{"formula": "Nb₃SI₄Cl₃", "sg": "P3m1, trigonal", "case": "Hᵢ", "xc": "the study of a defect (r2SCAN+rVV10, against HSE06's band edges)", "defect formation energy E_f (EF at midgap, most favorable chemical potentials) [eV]": 1.45}
{"formula": "K₂PbTe₂", "sg": "Cmc2₁, orthorhombic", "case": "start: r²SCAN", "xc": "GW (G₀W₀@r2SCAN)", "calculated Eg [eV]": 1.89}
{"formula": "ZrMn6Sn6", "sg": "P6/mmm", "xc": "r²SCAN", "theoretical density [g/cm3]": 7.69, "energy relative to the most stable decomposition products [meV atom⁻¹]": 7, "atomization energy per atom [eV atom⁻¹]": 3.55, "density of states at the Fermi energy [per eV per atom]": 0.75}
{"formula": "Cu2CdSnTe4", "sg": "I-42m", "xc": "HSE06", "calculated smallest valence-to-conduction band separation at the same k-point [eV]": 0.71, "calculated fundamental gap including spin–orbit effects [eV]": 0.46}
{"formula": "ReAl₁₅C₈", "sg": "P3m1, trigonal", "xc": "r²SCAN", "formation energy per atom [eV atom⁻¹]": 0.07}
{"formula": "Ni₈ZnSi₂", "sg": "C2/m, monoclinic", "xc": "r²SCAN", "theoretical density [g/cm3]": 8.30, "energy relative to the most stable decomposition products [meV atom⁻¹]": 64, "atomization energy per atom [eV atom⁻¹]": 4.67, "density of states at the Fermi energy [per eV per atom]": 0.60}
{"formula": "(110)-oriented tetragonal thallium indium ditelluride surface", "sg": "I4/mcm, tetragonal", "xc": "r2SCAN+rVV10", "surface energy [J/m²]": 0.31}
{"formula": "(111̄)-oriented CuSn₂Sb₃ surface", "sg": "Cc, monoclinic", "xc": "r²SCAN", "r2SCAN molecular adsorption energy of H₂O [eV]": -0.58}